{"compound": "K2PdPtBr6", "space_group": "Fm-3m", "method": "r²SCAN+rVV10", "enthalpy of formation [eV/atom]": -1.0}
{"compound": "Zr4CoAl", "space_group": "I422", "method": "DFT (r2SCAN)", "enthalpy of formation [eV/atom]": -0.2}
{"compound": "TlIF4", "space_group": "C2/c", "method": "DFT (r2SCAN)", "enthalpy of formation [eV/atom]": -1.6}
{"compound": "Ba5As9", "space_group": "Fdd2", "method": "r²SCAN+rVV10", "enthalpy of formation [eV/atom]": -1.0}
{"compound": "Sr2NiPt", "space_group": "Amm2", "method": "DFT (r2SCAN)", "enthalpy of formation [eV/atom]": -0.5}
{"compound": "Ag2PdF6", "space_group": "P-31m", "method": "DFT (r2SCAN)", "enthalpy of formation [eV/atom]": -1.4}
{"compound": "NaTlCdF6", "space_group": "P42nm", "method": "DFT (r2SCAN)", "enthalpy of formation [eV/atom]": -2.4}
{"compound": "CaAgFeF6", "space_group": "P42nm", "method": "r²SCAN+U", "enthalpy of formation [eV/atom]": -2.8}
{"compound": "La2GaSiBr2", "space_group": "P3m1", "method": "r²SCAN+rVV10", "enthalpy of formation [eV/atom]": -1.5}
{"compound": "Zn3Ga2Cr12S24", "space_group": "I-4m2", "method": "DFT (r2SCAN)", "enthalpy of formation [eV/atom]": -1.0}
{"compound": "SrCa3Pt8", "space_group": "R3m", "method": "DFT (r2SCAN)", "enthalpy of formation [eV/atom]": -1.0}
{"compound": "Mg4As3", "space_group": "I-43d", "method": "DFT (r2SCAN)", "enthalpy of formation [eV/atom]": -0.6}
{"compound": "C34H32N4O8Zn2", "space_group": "P-1", "method": "r²SCAN+rVV10", "enthalpy of formation [eV/atom]": -0.3}
{"compound": "La2NiPuO8", "space_group": "P-1", "method": "r²SCAN+U", "enthalpy of formation [eV/atom]": -2.7}
{"compound": "Eu2Mg3H10", "space_group": "C2/m", "method": "DFT (r2SCAN)", "enthalpy of formation [eV/atom]": -0.4}
{"compound": "Tl2UF7", "space_group": "C2/c", "method": "r²SCAN+U", "enthalpy of formation [eV/atom]": -3.1}
{"compound": "Ti4MoTe4", "space_group": "I4/m", "method": "DFT (r2SCAN)", "enthalpy of formation [eV/atom]": -0.7}
{"compound": "LiNb2OTe4Cl10", "space_group": "P1", "method": "r²SCAN+rVV10", "enthalpy of formation [eV/atom]": -1.3}
{"compound": "K4RhO4", "space_group": "C2/m", "method": "DFT (r2SCAN)", "enthalpy of formation [eV/atom]": -1.3}
{"compound": "LaMgSi", "space_group": "Pnma", "method": "DFT (r2SCAN)", "enthalpy of formation [eV/atom]": -0.6}
{"compound": "CaZr(AsO4)2", "space_group": "C2/m", "method": "DFT (r2SCAN)", "enthalpy of formation [eV/atom]": -2.4}
{"compound": "Co3NiSi4", "space_group": "R3", "method": "DFT (r2SCAN)", "enthalpy of formation [eV/atom]": -0.5}
{"compound": "Sc3Zn2Ga", "space_group": "P4/mmm", "method": "DFT (r2SCAN)", "enthalpy of formation [eV/atom]": -0.5}
{"compound": "Ba2Pd3CuGa4", "space_group": "P-4m2", "method": "DFT (r2SCAN)", "enthalpy of formation [eV/atom]": -0.6}
{"compound": "HfCo2Zn", "space_group": "P4/mmm", "method": "DFT (r2SCAN)", "enthalpy of formation [eV/atom]": -0.2}
{"compound": "HfVPd6", "space_group": "P4/mmm", "method": "DFT (r2SCAN)", "enthalpy of formation [eV/atom]": -0.6}
{"compound": "NbMnFeSi", "space_group": "F-43m", "method": "DFT (r2SCAN)", "enthalpy of formation [eV/atom]": -0.3}
{"compound": "LaPd10Cu2", "space_group": "Fmmm", "method": "DFT (r2SCAN)", "enthalpy of formation [eV/atom]": -0.3}
{"compound": "LaCuIn4", "space_group": "Cmcm", "method": "DFT (r2SCAN)", "enthalpy of formation [eV/atom]": -0.4}
{"compound": "Li2Ti2Pt2GaAl", "space_group": "P-4m2", "method": "DFT (r2SCAN)", "enthalpy of formation [eV/atom]": -0.9}
{"compound": "K2Pd2NpS4", "space_group": "C2/m", "method": "DFT (r2SCAN)", "enthalpy of formation [eV/atom]": -1.2}
{"compound": "Li4V3(CO3)6", "space_group": "P-1", "method": "r²SCAN+U", "enthalpy of formation [eV/atom]": -2.0}